{"compound": "reaction Ru(cod)(CO)3* + O* → Ru(cod)(CO)2* + CO2* on Ru(0001)", "system": "cod: 1,5-cyclooctadiene", "method": "harmonic transition-state theory on RPBE//rev-vdW-DF2", "remark": "a ligand is bound by another atom than usual; only an estimate, as no saddle converged", "log10(k_f/s⁻¹) at 200 °C, per site at unit coverages": -4.9, "log10(k_f/s⁻¹) at 300 °C, per site at unit coverages": -1.6, "log10(k_f/s⁻¹) at 400 °C, per site at unit coverages": 0.7}
{"compound": "the reaction H2* + F* → HF* + H* on Mo/N-terminated β-Mo2N(001)", "method": "harmonic transition-state theory on optB88-vdW//rev-vdW-DF2", "remark": "the same calculation in rev-vdW-DF2 missed its lab check on barriers", "log10(k_f/s⁻¹) at 200 °C, per site at unit coverages": 0.5, "log10(k_f/s⁻¹) at 300 °C, per site at unit coverages": 2.8, "log10(k_f/s⁻¹) at 400 °C, per site at unit coverages": 4.5, "300 °C reverse rate constant per site at unit coverages, log10(k/s⁻¹)": 12.1}
{"compound": "the reaction cyclo[CCH(O)CHCHCHCH]* + O* → cyclo[CCCH(O)CHCHCH]* + OH* on Rh(211)", "method": "harmonic transition-state theory on r2SCAN+rVV10//rev-vdW-DF2", "remark": "the same calculation in rev-vdW-DF2 missed its lab check on barriers; the slab's lower magnetic state isn't used", "log10(k_f/s⁻¹) at 200 °C, per site at unit coverages": 1.4, "log10(k_f/s⁻¹) at 300 °C, per site at unit coverages": 3.5, "log10(k_f/s⁻¹) at 400 °C, per site at unit coverages": 5.0, "300 °C reverse rate constant per site at unit coverages, log10(k/s⁻¹)": 0.5}
{"compound": "decomposition of surface-bound Ta(CH₃)Cl to surface-bound TaCl and CH₃ on aluminum-terminated Al₃Ta(110)", "method": "harmonic transition-state theory on rev-vdW-DF2", "remark": "this method missed its lab check on barriers; the saddle has no imaginary mode on a rigid slab", "base-10 logarithm of the forward reaction rate constant in s⁻¹ at 200 °C": 4.2, "base-10 logarithm of the forward reaction rate constant in s⁻¹ at 300 °C": 5.6, "base-10 logarithm of the forward reaction rate constant in s⁻¹ at 400 °C": 6.7, "300 °C reverse rate constant per site at unit coverages, log10(k/s⁻¹)": 8.5}